Ba$_{2}$InAlSe$_{5}$(010) [Cmc2$_{1}$], terminated by Se over Se and Al by r2SCAN+rVV10 => surface energy per unit area 0.57 J m-2
Ba8Ni6N7 [C2/c], (11-1) surface, ending in half a plane of Ba over BaNi and N by DFT-r2SCAN => surface energy per unit area 0.73 J m-2